amorphous indium gallium zinc oxide with an atomic ratio of In:Ga:Zn = 3:2:1, O atom (bonded to 2 In and 1 Ga; 2.78 Å from the defect) at interstitial H (charge +1; as a hydroxyl; nearest metals Zn at 2.4 Å, In at 2.5 Å, Zn at 2.5 Å, Ga at 2.6 Å and Zn at 2.7 Å) by r²SCAN (remark: such values missed their lab check; a learned potential made the glass) => nuclear quadrupole coupling constant C_Q of ¹⁷O 5.15 MHz, electric field gradient asymmetry parameter 0.44
amorphous In-Zn-O with In:Zn = 1:5, O atom (bonded to 4 Zn at 1.94 to 2.03 Å), quenched structure 4, no defects by LAK on r2SCAN geometries (remark: such values missed their lab check; a learned potential made the glass) => nuclear quadrupole coupling constant C_Q of ¹⁷O -1.96 MHz
amorphous In-Ga-Zn oxide (In:Ga:Zn = 2:1:1), O atom (bonded to 2 In and 1 Zn; 3.44 Å from the defect) at an O vacancy with one H 3.4 Å away (charge -1; as H on metal; the missing O was bonded to 3 In and 1 Zn; the metals nearest to the vacant site are Ga at 1.6 Å, In at 1.7 Å, In at 2.4 Å, Zn at 3.0 Å and In at 3.6 Å) by r²SCAN (remark: such values missed their lab check; a learned potential made the glass; metals trap two of the electrons, and in HSE06 such forms are almost never as stable as charge +1) => nuclear quadrupole coupling constant C_Q of ¹⁷O 4.10 MHz, electric field gradient asymmetry parameter 0.70
amorphous In-Ga-Zn oxide (In:Ga:Zn = 1:3:6), O atom (bonded to 4 Zn; 3.72 Å from the defect) at an O vacancy holding one H (charge +1; as H on metal; the missing O was bonded to 2 Ga and 1 Zn; nearest metals Ga at 1.8 Å, Ga at 1.8 Å, Zn at 2.6 Å, Zn at 3.2 Å and Ga at 3.4 Å) by LAK on r2SCAN geometries (remark: such values missed their lab check; a learned potential made the glass) => nuclear quadrupole coupling constant C_Q of ¹⁷O 1.29 MHz
amorphous Ga-Zn-O with Ga:Zn = 2:1, O atom (bonded to 2 Ga and 1 Zn; 2.66 Å from the defect) at an O vacancy (charge 0; the missing O was bonded to 2 Ga and 1 Zn; nearest metals Ga at 1.4 Å, Ga at 1.7 Å, Zn at 2.1 Å, Ga at 3.5 Å and Ga at 3.8 Å) by HSE06 on r2SCAN geometries (remark: such values missed their lab check; a learned potential made the glass) => nuclear quadrupole coupling constant C_Q of ¹⁷O 6.10 MHz
amorphous indium gallium zinc oxide with an atomic ratio of In:Ga:Zn = 2:2:1, O atom (bonded to 1 In, 1 Ga and 1 Zn; to 1 In and 2 Ga without the defect; 3.69 Å from the defect) at interstitial H (charge +1; as a hydroxyl; nearest metals In at 2.7 Å, Zn at 2.9 Å, In at 3.0 Å, Zn at 3.0 Å and In at 3.0 Å) by LAK on r2SCAN geometries (remark: such values missed their lab check; a learned potential made the glass; includes a lasting rearrangement of the glass) => nuclear quadrupole coupling constant C_Q of ¹⁷O 4.52 MHz
amorphous In-Zn-O with In:Zn = 5:1, O atom (bonded to 2 In and 1 Zn; to 2 In and 2 Zn without the defect; 2.73 Å from the defect) at an O vacancy holding one H (charge -1; as H on metal; the missing O was bonded to 4 In; nearest metals In at 1.7 Å, In at 2.4 Å, In at 2.4 Å, In at 2.8 Å and Zn at 3.4 Å) by HSE06 on r2SCAN geometries (remark: such values missed their lab check; a learned potential made the glass; metals trap two of the electrons, and in HSE06 such forms are almost never as stable as charge +1) => nuclear quadrupole coupling constant C_Q of ¹⁷O 4.22 MHz
amorphous In-Ga-O with In:Ga = 1:2, O atom (bonded to 3 Ga; 3.04 Å from the defect) at an O vacancy (charge 0; the missing O was bonded to 1 In and 3 Ga; nearest metals Ga at 1.6 Å, Ga at 1.7 Å, Ga at 2.3 Å, In at 2.7 Å and Ga at 3.2 Å) by r²SCAN (remark: such values missed their lab check; a learned potential made the glass) => nuclear quadrupole coupling constant C_Q of ¹⁷O 5.59 MHz, electric field gradient asymmetry parameter 0.33
amorphous In-Ga oxide (In:Ga = 1:5), O atom (bonded to 1 In and 2 Ga at 1.86 to 2.06 Å), defect-free, quenched sample 3 by r2SCAN with semicore states (remark: such values missed their lab check; a learned potential made the glass) => nuclear quadrupole coupling constant C_Q of ¹⁷O 4.72 MHz
amorphous In-Ga-Zn oxide (In:Ga:Zn = 2:1:3), O atom (bonded to 1 In and 2 Zn at 1.89 to 2.07 Å), defect-free, quenched sample 5 by LAK on r2SCAN geometries (remark: such values missed their lab check; a learned potential made the glass) => nuclear quadrupole coupling constant C_Q of ¹⁷O 3.72 MHz
amorphous Ga-Zn-O with Ga:Zn = 1:2, O atom (bonded to 2 Ga and 1 Zn; 3.59 Å from the defect) at an O vacancy (charge 0; the missing O was bonded to 2 Ga and 2 Zn; nearest metals Ga at 1.5 Å, Zn at 1.5 Å, Ga at 1.9 Å, Zn at 2.9 Å and Ga at 3.5 Å) by LAK on r2SCAN geometries (remark: such values missed their lab check; a learned potential made the glass) => nuclear quadrupole coupling constant C_Q of ¹⁷O -3.62 MHz
amorphous indium gallium zinc oxide with an atomic ratio of In:Ga:Zn = 1:4:1, O atom (bonded to 1 In and 2 Ga at 1.99 to 2.11 Å), quenched structure 8, no defects by r2SCAN with semicore states (remark: such values missed their lab check; a learned potential made the glass) => nuclear quadrupole coupling constant C_Q of ¹⁷O 3.40 MHz
amorphous Ga-Zn-O with Ga:Zn = 1:1, O atom (bonded to 3 Ga and 1 Zn at 1.83 to 2.20 Å), quenched structure 6, no defects by r2SCAN with semicore states (remark: such values missed their lab check; a learned potential made the glass) => nuclear quadrupole coupling constant C_Q of ¹⁷O -3.12 MHz
amorphous Ga-Zn-O with Ga:Zn = 5:1, O atom (bonded to 3 Ga; 3.98 Å from the defect) at interstitial H (charge -1; as a hydroxyl; nearest metals Ga at 2.3 Å, Ga at 2.5 Å, Ga at 2.6 Å, Zn at 2.7 Å and Ga at 2.9 Å) by r²SCAN (remark: such values missed their lab check; a learned potential made the glass; metals trap two of the electrons) => nuclear quadrupole coupling constant C_Q of ¹⁷O 6.19 MHz, electric field gradient asymmetry parameter 0.38
amorphous In-Ga oxide (In:Ga = 1:1), O atom (bonded to 2 In and 1 Ga; 3.37 Å from the defect) at an O vacancy (charge 0; the missing O was bonded to 3 Ga; nearest metals Ga at 1.4 Å, Ga at 1.9 Å, Ga at 2.3 Å, In at 3.4 Å and Ga at 3.7 Å) by r²SCAN (remark: such values missed their lab check; a learned potential made the glass) => nuclear quadrupole coupling constant C_Q of ¹⁷O 5.36 MHz, electric field gradient asymmetry parameter 0.09
amorphous indium gallium zinc oxide with an atomic ratio of In:Ga:Zn = 4:1:1, O atom (bonded to 1 In, 1 Ga and 1 Zn; 3.66 Å from the defect) at interstitial H (charge -1; as a hydroxyl; nearest metals In at 2.6 Å, In at 2.7 Å, In at 2.8 Å, Zn at 3.2 Å and In at 3.2 Å) by LAK on r2SCAN geometries (remark: such values missed their lab check; a learned potential made the glass; it may ionize in a larger cell; metals trap two of the electrons, and in HSE06 such forms are almost never as stable as charge +1) => nuclear quadrupole coupling constant C_Q of ¹⁷O 5.24 MHz
amorphous In-Zn-O with In:Zn = 1:3, O atom (bonded to 2 In and 2 Zn at 2.01 to 2.28 Å), quenched structure 5, no defects by r2SCAN with semicore states (remark: such values missed their lab check; a learned potential made the glass) => nuclear quadrupole coupling constant C_Q of ¹⁷O -1.54 MHz
amorphous Ga-Zn oxide (Ga:Zn = 1:5), O atom (bonded to 1 Ga and 2 Zn at 1.83 to 1.98 Å) (the higher in coupling of 2 such), defect-free, quenched sample 5 by LAK on r2SCAN geometries (remark: such values missed their lab check; a learned potential made the glass; the sign means little, as η is near 1) => nuclear quadrupole coupling constant C_Q of ¹⁷O 4.09 MHz
amorphous In-Ga-Zn oxide (In:Ga:Zn = 5:1:3), O atom (bonded to 4 In at 2.07 to 2.47 Å), defect-free, quenched sample 6 by r2SCAN with semicore states (remark: such values missed their lab check; a learned potential made the glass) => nuclear quadrupole coupling constant C_Q of ¹⁷O -3.53 MHz
amorphous indium gallium zinc oxide with an atomic ratio of In:Ga:Zn = 3:1:1, O atom (bonded to 2 In and 1 Ga at 1.98 to 2.14 Å), quenched structure 5, no defects by r2SCAN with semicore states (remark: such values missed their lab check; a learned potential made the glass) => nuclear quadrupole coupling constant C_Q of ¹⁷O 5.55 MHz
amorphous indium gallium zinc oxide with an atomic ratio of In:Ga:Zn = 2:3:1, O atom (bonded to 2 In and 1 Ga; 3.99 Å from the defect) at an O vacancy holding one H (charge -1; as H on metal; the missing O was bonded to 1 In, 2 Ga and 1 Zn; nearest metals Ga at 1.6 Å, Ga at 1.8 Å, Zn at 2.5 Å, In at 2.8 Å and Ga at 3.3 Å) by HSE06 on r2SCAN geometries (remark: such values missed their lab check; a learned potential made the glass; metals trap two of the electrons, and in HSE06 such forms are almost never as stable as charge +1) => nuclear quadrupole coupling constant C_Q of ¹⁷O -2.57 MHz
amorphous indium gallium zinc oxide with an atomic ratio of In:Ga:Zn = 1:2:1, O atom (bonded to 3 In and 1 Zn; 3.23 Å from the defect) at interstitial H (charge +1; as a hydroxyl; nearest metals Ga at 2.5 Å, In at 2.7 Å, In at 3.0 Å, Zn at 3.0 Å and Ga at 3.1 Å) by LAK on r2SCAN geometries (remark: such values missed their lab check; a learned potential made the glass; the sign means little, as η is near 1) => nuclear quadrupole coupling constant C_Q of ¹⁷O -1.51 MHz
amorphous In-Ga-O with In:Ga = 3:1, O atom (bonded to 2 In and 1 Ga at 1.91 to 2.12 Å), quenched structure 6, no defects by r2SCAN with semicore states (remark: such values missed their lab check; a learned potential made the glass) => nuclear quadrupole coupling constant C_Q of ¹⁷O 4.81 MHz
amorphous indium gallium zinc oxide with an atomic ratio of In:Ga:Zn = 1:3:2, O atom (bonded to 1 In and 2 Ga; 3.65 Å from the defect) at an O vacancy with one H 3.6 Å away (charge -1; as H on metal; the missing O was bonded to 1 Ga and 3 Zn; the metals nearest to the vacant site are Zn at 1.2 Å, Ga at 1.6 Å, Zn at 2.4 Å, Ga at 3.0 Å and Ga at 3.5 Å) by r²SCAN (remark: such values missed their lab check; a learned potential made the glass; metals trap two of the electrons, and in HSE06 such forms are almost never as stable as charge +1) => nuclear quadrupole coupling constant C_Q of ¹⁷O 5.64 MHz, electric field gradient asymmetry parameter 0.45